pair of neutral Ar and Ti atoms in vacuum, lowest state found, impact parameter b = 0, vs. Ecm by scalar-relativistic Hartree-Fock (remark: not checked against measurements) => minimum interatomic separation R_min in a collision at 1000 eV 0.4751 Å, minimum interatomic separation R_min in a collision at 3000 eV 0.3107 Å
pair of neutral Ar and Ru atoms in vacuum, lowest state found, impact parameter b = 0, vs. Ecm by scalar-relativistic MP2 (remark: not checked against measurements) => minimum interatomic separation R_min in a collision at 3000 eV 0.3854 Å
pair of neutral Ti and Kr atoms in vacuum, lowest state found, impact parameter b = 0, vs. Ecm by scalar-relativistic MP2 (remark: not checked against measurements) => minimum interatomic separation R_min in a collision at 1 eV 2.398 Å, minimum interatomic separation R_min in a collision at 3 eV 2.029 Å, minimum interatomic separation R_min in a collision at 10 eV 1.687 Å, minimum interatomic separation R_min in a collision at 30 eV 1.381 Å, minimum interatomic separation R_min in a collision at 100 eV 1.064 Å, minimum interatomic separation R_min in a collision at 300 eV 0.807 Å
pair of neutral Cu and As atoms in vacuum, lowest state found, impact parameter b = 0, vs. Ecm by scalar-relativistic r2SCAN (remark: not checked against measurements) => minimum interatomic separation R_min in a collision at 1000 eV 0.568 Å, minimum interatomic separation R_min in a collision at 3000 eV 0.3961 Å
an isolated pair of neutral In and Hg atoms, lowest electronic state found, head-on collision, by centre-of-mass energy by scalar-relativistic ωB97M-V (remark: not checked against measurements) => minimum interatomic separation R_min in a collision at 1 eV 2.323 Å, minimum interatomic separation R_min in a collision at 3 eV 2.106 Å, minimum interatomic separation R_min in a collision at 10 eV 1.833 Å, minimum interatomic separation R_min in a collision at 30 eV 1.573 Å, minimum interatomic separation R_min in a collision at 100 eV 1.285 Å, minimum interatomic separation R_min in a collision at 300 eV 1.023 Å
pair of neutral Cl and Tc atoms in vacuum, lowest state found, impact parameter b = 0, vs. Ecm by scalar-relativistic CCSD(T) (remark: not checked against measurements) => minimum interatomic separation R_min in a collision at 1 eV 1.716 Å, minimum interatomic separation R_min in a collision at 3 eV 1.648 Å, minimum interatomic separation R_min in a collision at 10 eV 1.500 Å, minimum interatomic separation R_min in a collision at 30 eV 1.282 Å, minimum interatomic separation R_min in a collision at 100 eV 1.022 Å, minimum interatomic separation R_min in a collision at 300 eV 0.795 Å
pair of neutral N and P atoms in vacuum, lowest state found, impact parameter b = 0, vs. Ecm by scalar-relativistic r2SCAN (remark: not checked against measurements) => minimum interatomic separation R_min in a collision at 1 eV 1.160 Å, minimum interatomic separation R_min in a collision at 3 eV 1.130 Å, minimum interatomic separation R_min in a collision at 10 eV 1.052 Å, minimum interatomic separation R_min in a collision at 30 eV 0.928 Å, minimum interatomic separation R_min in a collision at 100 eV 0.722 Å, minimum interatomic separation R_min in a collision at 300 eV 0.4931 Å
an isolated pair of neutral Cd and I atoms, lowest electronic state found, head-on collision, by centre-of-mass energy by scalar-relativistic PBE0 (remark: not checked against measurements) => minimum interatomic separation R_min in a collision at 1 eV 2.127 Å, minimum interatomic separation R_min in a collision at 3 eV 2.003 Å, minimum interatomic separation R_min in a collision at 10 eV 1.784 Å, minimum interatomic separation R_min in a collision at 30 eV 1.531 Å, minimum interatomic separation R_min in a collision at 100 eV 1.242 Å, minimum interatomic separation R_min in a collision at 300 eV 0.995 Å
pair of neutral Ne and I atoms in vacuum, lowest state found, impact parameter b = 0, vs. Ecm by scalar-relativistic ωB97M-V (remark: not checked against measurements) => minimum interatomic separation R_min in a collision at 1000 eV 0.505 Å, minimum interatomic separation R_min in a collision at 3000 eV 0.3356 Å
an isolated pair of neutral Ar and Tl atoms, lowest electronic state found, head-on collision, by centre-of-mass energy by scalar-relativistic LDA (remark: not checked against measurements) => minimum interatomic separation R_min in a collision at 300 eV 0.869 Å, minimum interatomic separation R_min in a collision at 1000 eV 0.628 Å, minimum interatomic separation R_min in a collision at 3000 eV 0.4397 Å
an isolated pair of neutral Fe and Bi atoms, lowest electronic state found, head-on collision, by centre-of-mass energy by scalar-relativistic PBE0 (remark: not checked against measurements) => minimum interatomic separation R_min in a collision at 1000 eV 0.664 Å, minimum interatomic separation R_min in a collision at 3000 eV 0.4843 Å
an isolated pair of neutral Ca and Ni atoms, lowest electronic state found, head-on collision, by centre-of-mass energy by scalar-relativistic r2SCAN (remark: not checked against measurements) => minimum interatomic separation R_min in a collision at 1 eV 1.563 Å, minimum interatomic separation R_min in a collision at 3 eV 1.477 Å, minimum interatomic separation R_min in a collision at 10 eV 1.322 Å, minimum interatomic separation R_min in a collision at 30 eV 1.137 Å, minimum interatomic separation R_min in a collision at 100 eV 0.901 Å, minimum interatomic separation R_min in a collision at 300 eV 0.697 Å
an isolated pair of neutral Na and K atoms, lowest electronic state found, head-on collision, by centre-of-mass energy by scalar-relativistic LDA (remark: not checked against measurements) => minimum interatomic separation R_min in a collision at 1 eV 2.070 Å, minimum interatomic separation R_min in a collision at 3 eV 1.792 Å, minimum interatomic separation R_min in a collision at 10 eV 1.477 Å, minimum interatomic separation R_min in a collision at 30 eV 1.190 Å, minimum interatomic separation R_min in a collision at 100 eV 0.849 Å, minimum interatomic separation R_min in a collision at 300 eV 0.606 Å
pair of neutral Li and Fe atoms in vacuum, lowest state found, impact parameter b = 0, vs. Ecm by scalar-relativistic Hartree-Fock (remark: not checked against measurements) => minimum interatomic separation R_min in a collision at 3 eV 1.680 Å, minimum interatomic separation R_min in a collision at 10 eV 1.163 Å, minimum interatomic separation R_min in a collision at 30 eV 0.875 Å, minimum interatomic separation R_min in a collision at 100 eV 0.620 Å, minimum interatomic separation R_min in a collision at 300 eV 0.4185 Å, minimum interatomic separation R_min in a collision at 1000 eV 0.2597 Å
isolated neutral Tl–Tl diatomic system, lowest state found, impact parameter b = 0, vs. Ecm by scalar-relativistic Hartree-Fock (remark: not checked against measurements) => minimum interatomic separation R_min in a collision at 300 eV 1.079 Å, minimum interatomic separation R_min in a collision at 1000 eV 0.815 Å, minimum interatomic separation R_min in a collision at 3000 eV 0.609 Å
an isolated pair of neutral S and Zr atoms, lowest electronic state found, head-on collision, by centre-of-mass energy by scalar-relativistic LDA (remark: not checked against measurements) => minimum interatomic separation R_min in a collision at 1 eV 1.615 Å, minimum interatomic separation R_min in a collision at 3 eV 1.572 Å, minimum interatomic separation R_min in a collision at 10 eV 1.464 Å, minimum interatomic separation R_min in a collision at 30 eV 1.284 Å, minimum interatomic separation R_min in a collision at 100 eV 1.026 Å, minimum interatomic separation R_min in a collision at 300 eV 0.778 Å